First-principles data

| Crystal | Case | Method | Remark | ΔE_vac (adsorbate-covered minus adsorbate-free surface) [eV] |
|---|---|---|---|---|
| α-cristobalite SiO2(101) with 4.9 single silanols per nm² | intact adsorbed HfCp2Me2, coverage 0.61 per nm² | r2SCAN on r2SCAN+rVV10 geometries | - | -0.04 |
| pristine anatase TiO2(101) | intact adsorbed octafluorocyclobutane, coverage = 0.86/nm2 | r2SCAN on r2SCAN+rVV10 geometries | - | -0.20 |
| hydroxylated wurtzite ZnO(10-10) (OH_t 3.0 nm⁻², OH_br 3.0 nm⁻², H2O 3.0 nm⁻²) | reacted SiMe3Cl (split into C3H10OSi (with OH from the slab, with no bond to the surface) and Cl (on Zn)), coverage = 0.75/nm2 | r2SCAN on r2SCAN+rVV10 geometries | other products may be lower | 0.01 |
| F-terminated Si(100)-(2×1) (one F per dimer atom) | intact adsorbed Zr(NMe2)4, coverage = 0.85/nm2 | r2SCAN on r2SCAN+rVV10 geometries | at best metastable, as a reacted form is lower | -1.48 |
| GaN(0001) with 75% OH and 25% H2O on the top-layer Ga sites | reacted aniline (turned into C6H8N (with H from the slab, with no bond to the surface)), coverage = 0.95/nm2 | r2SCAN on r2SCAN+rVV10 geometries | the slab has an unscreened polarization field; the surface is metastable, as it has a lower form; other products may be lower | -0.74 |
| bare Ge(100), with buckled dimers (p(2×2)) | reacted Br2 (split into 2 × Br (on Ge)), coverage 0.78 per nm² | r2SCAN on r2SCAN+rVV10 geometries | other products may be lower | 0.47 |
| hydroxyl-covered α-Al2O3(1-102) bearing 4.1 bridging and 4.1 terminal OH per nm² | intact adsorbed MeOH, coverage = 0.82/nm2 | r2SCAN on r2SCAN+rVV10 geometries | - | -0.36 |
| amorphous HfO2 surface with OH at an areal density of 6.7 nm⁻² | intact adsorbed pyrrole, coverage = 0.84/nm2 | r2SCAN on r2SCAN+rVV10 geometries | one small patch, and a learned potential made the glass | -0.16 |
| hydroxylated (111)-oriented slab of bixbyite In2O3 with 3.4 bridged OH groups per nm² | adsorbed product of the step OH* + AcOH → OAc* + H2O, coverage = 0.56/nm2 | r2SCAN on r2SCAN+rVV10 geometries | the product may have lower forms | 0.04 |
| bare monoclinic ZrO2(-111) | intact adsorbed SiHCl3, coverage 0.75 per nm² | r2SCAN on r2SCAN+rVV10 geometries | at best metastable, as a reacted form is lower | 0.55 |
| Si0.5Ge0.5(100)-(2×1) slab whose dimer atoms each carry one Cl | reacted F2 (split into 2 × F (on Si)), coverage = 0.82/nm2 | r2SCAN on r2SCAN+rVV10 geometries | one random arrangement of the alloy; other products may be lower | 0.07 |
| hydroxylated (0001) slab of hexagonal La2O3 (OH coverage: 10.0 nm⁻²) | adsorbed product of the step O-H* + TaCl5 → O-TaCl4* + HCl, coverage = 0.83/nm2 | r2SCAN on r2SCAN+rVV10 geometries | one of several forms of this termination; the surface is metastable, as it has a lower form; the product may have lower forms | 0.86 |